Calculated properties

Formula	Symmetry	Case	Theory	Result
Ga3PSb2	P3m1, #156	P = 0.5 GPa	r2SCAN+D3(BJ)	near-Fermi-level density of states (DOS, window half-width ≈ 0.2 eV) 0.030 states/eV per atom
Al2BiSbTe4	P2/m, #10	P = 3 GPa	SCAN	near-Fermi-level density of states (DOS, window half-width ≈ 0.2 eV) 0.439 states/eV per atom
C2In2WZr3	P3m1, #156	-	LDA	near-Fermi-level density of states (DOS, window half-width ≈ 0.2 eV) 0.358 states/eV per atom
Hf2MoAl3	R-3m	-	r2SCAN	near-Fermi-level density of states (DOS, window half-width ≈ 0.2 eV) 0.598 states/eV per atom; directionally averaged bare plasma frequency 3.881 eV; Drude plasma frequency for light polarized in the basal plane 3.350 eV; ħω_p,c 4.771 eV; direction-averaged ρλ 14.45 10⁻¹⁶ Ω m²; in-plane ρλ product 18.22 10⁻¹⁶ Ω m²
Cu3Ni	Pm-3m, #221	-	r2SCAN	near-Fermi-level density of states (DOS, window half-width ≈ 0.2 eV) 0.506 states/eV per atom; average vF 4.545 10⁵ m/s
C2NbZr	R3m, #160	-	MS2	near-Fermi-level density of states (DOS, window half-width ≈ 0.2 eV) 0.529 states/eV per atom; average vF 2.919 10⁵ m/s
AlRu2Sc3	P4/mmm, #123	constrained to the MgSc3Ru2 lattice	PBEsol	near-Fermi-level density of states (DOS, window half-width ≈ 0.2 eV) 0.528 states/eV per atom; directionally averaged bare plasma frequency 5.083 eV; Drude plasma frequency for light polarized in the basal plane 5.186 eV; ħω_p,c 4.871 eV; direction-averaged ρλ 11.53 10⁻¹⁶ Ω m²; in-plane ρλ product 11.04 10⁻¹⁶ Ω m²
CaIrP	P-6m2, #187	-	LDA	near-Fermi-level density of states (DOS, window half-width ≈ 0.2 eV) 0.636 states/eV per atom; average vF 5.135 10⁵ m/s